formula	symmetry	case	experiment	method	remark	electron affinity χ [eV]
ScZnAlO₄	R3m, #160	(112̄0) face, 8.0 Å film	-	PBEsol	-	2.85
stishovite (SiO₂)	-	(100) face, 6.4 Å film	SiO2 (amorphous): electron affinity = 0.9 eV (298 K)	PBE0@PBE	-	3.26
Ge₂SiC	P3m1, #156	(112̄0) face, 7.1 Å film	-	r2SCAN+rVV10	-	4.57
SiGeAsP	-	2D sheet	-	RPBE	-	3.82
scheelite-type YVO4	I41/a	(001) surface, 5.7 Å film	-	PBE	-	4.24
WSeTe	P6₃mc, #186	2D sheet, 2 layers	-	LDA	doubtful	3.29
Be₃ZnSTeSe₂	Cm, #8	(010) face, 15.2 Å film	-	LDA	-	4.21
CuPt-ordered GaAlAs₂	-	(112̄0) face, 8.1 Å film	-	LDA	-	4.33